[hybrid DFT (HSE06)] Al6Ni3Pt (P3m1): density of states within about 0.2 eV of the Fermi level = 0.186 states/eV per atom
[DFT (PBEsol)] Al2Co2Ti (I4mm), (100) face, d_slab = 11.2 Å: density of states within about 0.2 eV of the Fermi level = 0.881 states/eV per atom, spin polarisation near the Fermi level = -6.51 %, largest spin moment on one atom = 1.274 μB
[DFT (PBEsol)] AlZn2SrSi (I4mm), (100) face, d_slab = 8.5 Å: density of states within about 0.2 eV of the Fermi level = 0.434 states/eV per atom
[DFT (r2SCAN)] NbTa2CN2 (P3m1), (11-20) face, d_slab = 7.4 Å: density of states within about 0.2 eV of the Fermi level = 0.505 states/eV per atom
[DFT (PBEsol)] Rh5Ta4Mg (P4/mmm): density of states within about 0.2 eV of the Fermi level = 0.791 states/eV per atom, shear modulus (Hill average) = 75.77 GPa, Young's modulus (Hill average) = 202.7 GPa, elastic constant C11 = 309.4 GPa, elastic constant C12 = 140.3 GPa, elastic constant C13 = 171.6 GPa
[hybrid DFT (HSE06)] GaCuPdLa (R3m), (11-20) face, d_slab = 4.3 Å: density of states within about 0.2 eV of the Fermi level = 0.646 states/eV per atom
[GAM] In3Ni (P42/mnm), (100) face, d_slab = 16.9 Å: density of states within about 0.2 eV of the Fermi level = 0.471 states/eV per atom
[DFT (LDA)] ScYSb (P4/nmm), (100) face, d_slab = 6.4 Å: density of states within about 0.2 eV of the Fermi level = 1.496 states/eV per atom
[DFT (r2SCAN)] Ti5GaSb2 (I4/mcm), (101) surface, 11.5 Å film: density of states within about 0.2 eV of the Fermi level = 0.954 states/eV per atom
[DFT (r2SCAN)] Al6Ga2Fe, (10-10) thin film, thickness t ≈ 12 Å (ordered-cell indices): density of states within about 0.2 eV of the Fermi level = 0.302 states/eV per atom, spin polarisation near the Fermi level = 4.39 %, largest spin moment on one atom = 1.294 μB
[hybrid DFT (HSE06)] Cu2Ag3Co (C2/m), (100) face, d_slab = 12.3 Å: density of states within about 0.2 eV of the Fermi level = 0.230 states/eV per atom, spin polarisation near the Fermi level = -6.04 %, largest spin moment on one atom = 2.000 μB
[hybrid DFT (HSE06)] Ru5V4Sc (P4/mmm): density of states within about 0.2 eV of the Fermi level = 0.803 states/eV per atom
[SCAN+rVV10] CoUP2 (P4/nmm), (100) face, d_slab = 7.3 Å (remark: doubtful): density of states within about 0.2 eV of the Fermi level = 1.476 states/eV per atom, spin polarisation near the Fermi level = 71.05 %, largest spin moment on one atom = 1.833 μB
[optPBE-vdW] Cu2SrAs2 (P4/nmm): density of states within about 0.2 eV of the Fermi level = 0.354 states/eV per atom
[DFT (PBEsol)] Zr3Y (P63/mmc), (0001) face, d_slab = 10.4 Å: density of states within about 0.2 eV of the Fermi level = 1.244 states/eV per atom
[DFT (r2SCAN)] Ga2Pt4Ca3 (C2/m), (001) face, d_slab = 16.9 Å (remark: doubtful): density of states within about 0.2 eV of the Fermi level = 0.422 states/eV per atom
[hybrid DFT (HSE06)] Sn2CuAuPd, (11-20) thin film, roughly 9 angstroms thick, using the ordered phase's crystallographic axes, outermost tin atoms replaced by antimony: density of states within about 0.2 eV of the Fermi level = 0.246 states/eV per atom
[hybrid DFT (HSE06)] Pd2Pt5Fe5, (100) thin film, thickness t ≈ 12 Å (ordered-cell indices): density of states within about 0.2 eV of the Fermi level = 0.406 states/eV per atom, spin polarisation near the Fermi level = -30.81 %, largest spin moment on one atom = 3.630 μB
[DFT (r2SCAN)] LiYCu2P2 (P-3m1), (10-10) surface, 3.4 Å film: density of states within about 0.2 eV of the Fermi level = 0.253 states/eV per atom
[hybrid DFT (HSE06)] MgLaPd2Ge2, (10-10) film, about 8 Å thick (on the ordered crystal's own axes), with Ni for the outermost Pd: density of states within about 0.2 eV of the Fermi level = 0.418 states/eV per atom
[r2SCAN+SOC] AlYC (Cmcm), (110) face, d_slab = 9.7 Å: density of states within about 0.2 eV of the Fermi level = 0.491 states/eV per atom
[DFT (PBEsol)] CaZrP (P4/nmm): density of states within about 0.2 eV of the Fermi level = 0.354 states/eV per atom, shear modulus (Hill average) = 45.46 GPa, Young's modulus (Hill average) = 114.0 GPa, elastic constant C11 = 132.8 GPa, elastic constant C12 = 77.69 GPa, elastic constant C13 = 36.79 GPa
[r2SCAN+D3(BJ)] GaAuMg6 (I4/mmm), (100) face, d_slab = 4.9 Å (remark: doubtful): density of states within about 0.2 eV of the Fermi level = 0.338 states/eV per atom
[DFT (r2SCAN)] Y5InTe4 (I4/m): density of states within about 0.2 eV of the Fermi level = 0.394 states/eV per atom